DFT results

Task: estimate the HISS result for the (11-20) facet of BiRbF6 (R-3, no. 148) (11.7 Å film) (remark: doubtful: it includes the strain energy of another functional's geometry).
Answer: surface energy σ 0.07 J m-2

Task: estimate the DFT (r2SCAN) result for a neutral La interstitial in La2MnPt4Si3 (P-4m2) (30-atom cell, from the pure elements) (remark: not the ground state; doubtful: this method may have relaxed the cell to another structure than the given one).
Answer: formation energy 3.55 eV

Q: What does DFT (r2SCAN) give for Sn substituting for Ta in 2H-TaS2 (P63/mmc) (1 in 8) (remark: doubtful: the cells may differ in a second way, such as a distortion that only some of them made, so their differences needn't come from the stated change)?
A: The near-Fermi-level density of states (DOS, window half-width ≈ 0.4 eV) is 0.457 states/eV per atom.

Task: estimate the DFT (r2SCAN) result for Pb5MgSSe5 (P2/m, no. 10).
Answer: unit cell dimension a 7.421 angstrom, lattice parameter b 4.261 angstrom and length of lattice vector c 10.46 angstrom

Q: What does DFT (r2SCAN) give for FeCsS2O8 (P-3, no. 147) (remark: not the ground state)?
A: The unit cell dimension a is 4.921 angstrom and the length of lattice vector c is 8.796 angstrom.

Q: What does MACE-MPA-0 (machine-learned potential) give for Cu3Co2Zr3 (P-62m, no. 189)?
A: The VRH shear modulus G is 49.31 GPa, the Young's modulus (Voigt–Reuss–Hill average) is 131.8 GPa, the elastic modulus C11 is 199.8 GPa, the elastic modulus C12 is 89.66 GPa, the elastic modulus C13 is 111.3 GPa and the elastic modulus C33 is 182.1 GPa.

Task: estimate the hybrid DFT (HSE06) result for Se substituting for S (3-fold site) in SrMo6S8 (R-3) (1 in 16).
Answer: near-Fermi-level density of states (DOS, window half-width ≈ 0.4 eV) 0.360 states/eV per atom

Task: estimate the hybrid DFT (HSE06) result for the (11-20) facet of SnGe4SSe4 (R3m, no. 160) (3.9 Å film).
Answer: surface energy σ 0.14 J m-2

Q: What does rVV10 give for Bi2PbPo4 (R-3m, no. 166)?
A: The elastic modulus C44 is 29.89 GPa and the Poisson's ratio (Hill) is 0.276.

Q: What does DFT (r2SCAN) give for In2Cu2NiRhZr2 (P-4m2, no. 115)?
A: The near-Fermi-level density of states (DOS, window half-width ≈ 0.4 eV) is 0.545 states/eV per atom.

Q: What does DFT-PBEsol give for the neutral Ca vacancy (V_Ca) (5-fold site) in TaCa5N4F2 (Amm2, no. 38) (36-atom cell) (remark: doubtful: a missing or small moment may come from starting with too little spin, or none)?
A: The near-Fermi-level density of states (DOS, window half-width ≈ 0.4 eV) is 0.089 states/eV per atom.

Task: estimate the EAM (force field) result for Cu12Al3Ti (Fmm2, no. 42) (remark: doubtful: it relaxed to a cell whose proportions differ from the given one's by over 8%).
Answer: isotropic aggregate V_S 1.986 km s⁻¹ and elastic Debye temperature θ_D 281.1 K